Calculated properties

[rigid-ion Morse (force field)] Sc2GeO5 [C2/c], -1% uniaxial strain along [010]: strain energy = 0.745 meV atom⁻¹, uniaxial stress σ (positive in tension) = -1.888 GPa
[r2SCAN] BaTa2As2O11 [#166], applied [1-100]–[11-20] shear of +3%: strain energy = 2.590 meV atom⁻¹, σ_shear = 1.711 GPa
[PET-OMat-S (machine-learned potential)] RhPdAs [P4/nmm], +1.6% uniaxial strain along [100], other dimensions held: strain energy = 2.444 meV atom⁻¹, uniaxial stress σ (positive in tension) = 2.973 GPa
[PBEsol] BaSiP2O8 [#12], biaxially strained by -1.6% in the (001) plane: strain energy = 5.810 meV atom⁻¹, ⟨σ_∥⟩ (tension positive) = -4.361 GPa
[PET-OMat-S (machine-learned potential)] PdPt3Se8 [#148], biaxially strained by +0.8% in the (0001) plane: strain energy = 0.478 meV atom⁻¹, ⟨σ_∥⟩ (tension positive) = 0.444 GPa
[PBEsol] Ag4Ge2S4TeSe [Cm], +2% biaxial strain in the (001) plane: strain energy = 4.570 meV atom⁻¹, ⟨σ_∥⟩ (tension positive) = 1.653 GPa
[PET-OMat-S+D3(BJ) (machine-learned potential)] C12H8AuN5O3 [C2], +0.75% biaxial strain in the (001) plane: strain energy = 0.109 meV atom⁻¹, ⟨σ_∥⟩ (tension positive) = 0.220 GPa
[MACE-MPA-0+D3(BJ) (machine-learned potential)] In2Al4As5Sb [#156], biaxially strained by +1% in the (0001) plane: strain energy = 2.137 meV atom⁻¹, ⟨σ_∥⟩ (tension positive) = 1.317 GPa